Simulation summary

distorted form of the adsorbate-free c-TaN(100) surface, surface Ta atom (bonded to 5 N, and to Cl and Mo of the adsorbate; 0.4 Å below the adsorbate-free surface's top heavy atom; one of 2 alike) beside intact adsorbed MoCl5, coverage 0.65 × 10¹⁴ cm⁻² | PBEsol ΔSCF on r2SCAN+rVV10 geometries (remark: its lab check passed, but had no case like this; the thin slab distorts; the surface is metastable, as it has a lower form; may be in another magnetic state; the slab is probably too thin, so it may be 0.4 eV off; its calibration, in a metal, may not carry over) | Ta 4f7/2 BE (vs. EF, one-point calibration to experiment): 23.92 eV